Formula; Space group; System; Functional; Remark; E_a of Al net-transport diffusivity (not tracer) at 300 °C, ⊥ c [eV]; log10 D of Al (D in cm²/s, net transport, not tracer) at 100 °C, perpendicular to the c axis; log10 D of Al (D in cm²/s, net transport, not tracer) at 300 °C, perpendicular to the c axis; log10 D of Al (D in cm²/s, net transport, not tracer) at 400 °C, perpendicular to the c axis; Basal-plane Arrhenius prefactor of the net-transport diffusivity of Al, not tracer [cm²/s]; V_a of basal-plane D_Al (net-transport diffusivity, not tracer) [atomic volumes]
trigonal Pt2Al3; P-3m1, No. 164; no deviation from stoichiometry; r2SCAN + transition-state theory with r2SCAN vibrations; "this method missed its lab check on diffusion in compounds; a lower path may exist"; 2.68; -37.4; -24.7; -21.2; 0.07; -0.45